First-principles data

[PET-OMat-S (machine-learned potential)] FeCo₅Pd (R3m), uniaxial [11-20] strain of -1.6%: energy relative to the unstrained cell = 1.967 meV/atom, uniaxial stress, positive in tension = -3.534 GPa
[rVV10] C₂₆H₁₆Te₂ (P2/c): volume = 11.3 Å³ per atom
[r2SCAN] KLaSn2O6 (I-42m), +2% biaxial strain in the (001) plane, other dimensions held: calculated smallest direct gap = 1.960 eV
[B3PW91] Mg₃Zn₃S₅Se (P1): calculated smallest direct gap = 4.014 eV